Calculated properties

Task: estimate the r2SCAN meta-GGA result for the (010) facet of Ag-Cu compound AgCu5 (#65) (film thickness 16.4 Å).
Answer: work function 4.49 eV

Q: What does GGA-PBEsol give for the (110) facet of Ir-Co-Cu-Al compound IrCoCuAl (#216) (film thickness 6.2 Å)?
A: The work function is 5.01 eV.

Task: estimate the WC result for a thin (001)-oriented layer of V-W compound V2W5 (~14 Å thick ({310} of the parent cubic lattice)).
Answer: work function 3.44 eV

Q: What does GGA-PBEsol give for the (10-10) facet of cobalt molybdenum arsenide CoMoAs2 (#194) (film thickness 14.8 Å)?
A: The work function is 4.84 eV.